Computed values

| Compound | Space group | Case | Method | Remark | Defect formation enthalpy ΔHf [eV] |
|---|---|---|---|---|---|
| AlSc3Y2N6 | No. 5 | neutral Y vacancy (site 1 of 2), 48-atom supercell, elemental reference states | DFT (r2SCAN) | - | 8.80 |
| AgPt2Te3 | No. 164 | neutral Te interstitial, 36-atom supercell, elemental reference states | DFT (r2SCAN) | doubtful: a label or description may not fit the structure that was computed | 0.71 |
| VMo3S6Se2 | No. 6 | neutral Se vacancy (next to 1 Mo and 2 V), 24-atom supercell, elemental reference states | OFR2 | doubtful: it includes the strain energy of another functional's geometry | 2.10 |
| Al2Cu2NiIrTi2 | No. 115 | neutral Ni-on-Cu antisite defect (site 2 of 2), 32-atom supercell, elemental reference states | SevenNet-l3i5 (machine-learned potential) | - | -0.63 |
| AgCsSiAs2 | No. 12 | neutral As vacancy, 30-atom supercell, elemental reference states | MS0 | doubtful: it includes the strain energy of another functional's geometry | 2.33 |
| MoHf5N6 | No. 187 | neutral N vacancy (site 2 of 3), 48-atom supercell, elemental reference states | DFT (PBEsol) | - | 3.61 |
| Zn4Cd2S3Se3 | No. 156 | neutral S interstitial, 48-atom supercell, elemental reference states | r²SCAN+D4 | - | 1.54 |
| ordered W0.5Mo0.5 | No. 38 | neutral Mo vacancy (site 1 of 3), 36-atom cell, Mo-rich growth conditions | hybrid DFT (HSE06) | doubtful: it includes the strain energy of another functional's geometry | 4.11 |